{"compound": "Rh5In4Ga", "space_group": "P4/mmm", "method": "r²SCAN", "mean Bader basin volume (Rh) [Å³]": 17.6, "mean Bader basin volume (In) [Å³]": 14.8, "mean Bader basin volume (Ga) [Å³]": 11.3}
{"compound": "SrCdPF", "space_group": "P4/nmm, no. 129", "method": "r²SCAN", "mean Bader basin volume (Sr) [Å³]": 17.9, "mean Bader basin volume (Cd) [Å³]": 18.9, "mean Bader basin volume (P) [Å³]": 29.7, "mean Bader basin volume (F) [Å³]": 14.5}